Calculated properties

| formula | space group | method | result |
|---|---|---|---|
| orthorhombic Sr2FeAlO5 | Cmc2_1, #36 | r2SCAN+U | heat of formation -2.79 eV per atom |
| triclinic C18H26N2O10P2 | P-1, #2 | r2SCAN+rVV10 | C 2p electron count per atom (filled states) 2.8; barycentre of the filled part of the C 2p band referenced to the valence band edge Ev -4.55 eV; H 1s electron count per atom (filled states) 0.6; barycentre of the filled part of the H 1s band referenced to the valence band edge Ev -5.43 eV; P 3p electron count per atom (filled states) 1.3; barycentre of the filled part of the P 3p band referenced to the valence band edge Ev -5.01 eV |
| orthorhombic V4GaC2 | Cmcm, #63 | r2SCAN meta-GGA | volume per atom 11.2 Å³ per atom |
| hexagonal ZrMnC | P-62m, #189 | r2SCAN meta-GGA | magnetisation μ0M 0.81 T; spin polarization P at the Fermi energy 62 % |
| hexagonal BaNi9As5 | P6_3/mmc, #194 | r2SCAN meta-GGA | worst-axis ρ0λ 38.9 ×10⁻¹⁶ Ω m² |
| orthorhombic BaCaCdSe3 | Cmcm, #63 | r2SCAN+rVV10 | heat of formation -1.79 eV per atom |
| tetragonal LaRu2SiAs | I4mm, #107 | r2SCAN meta-GGA | magnitude of the As quadrupole coupling constant 48.0 MHz; highest-frequency As NQR line 24.0 MHz |
| monoclinic Na2Cu2TiTe4 | C2/m, #12 | r2SCAN+rVV10 | calculated band gap Eg 0.00 eV |
| monoclinic K3Bi2PuTe6 | C2/m, #12 | r2SCAN+rVV10 | Pu 5f electron count per atom (filled states) 5.3; barycentre of the filled part of the Pu 5f band referenced to the valence band edge Ev -0.54 eV; Te 5s electron count per atom (filled states) 1.8; barycentre of the filled part of the Te 5s band referenced to the valence band edge Ev -10.17 eV; Te 5p electron count per atom (filled states) 4.7; barycentre of the filled part of the Te 5p band referenced to the valence band edge Ev -1.69 eV |
| orthorhombic Cu5ZnGe | Cmmm, #65 | r2SCAN meta-GGA | average Bader volume of Cu 12.6 Å³; average Bader volume of Zn 13.0 Å³; average Bader volume of Ge 16.4 Å³ |
| YAg6O8Cl | Fm-3m | r2SCAN meta-GGA | reflectivity (450 nm) 27 %; reflectivity (550 nm) 31 %; reflectivity (633 nm) 24 %; reflectivity (650 nm) 26 % |
| LaAuBi | C2/m | r2SCAN+rVV10 | plasma energy 1.96 eV; vF,rms 3.51 ×10⁵ m/s; ρλ 51.9 ×10⁻¹⁶ Ω m²; minimum plasma frequency 1.56 eV; maximum Drude plasma frequency 2.39 eV; ρ0λ along the best axis 38.9 ×10⁻¹⁶ Ω m² |